orthorhombic Li4GeO4 (lithium orthogermanate) (No. 63) by DFT-r2SCAN => Fröhlich coupling constant α for electrons 2.05, polaronic binding energy of a conduction electron 179 meV, electron polaron mass 0.87 m₀, Frohlich coupling strength for holes 4.92, stabilisation energy of the hole polaron 449 meV, average ħω_LO 85 meV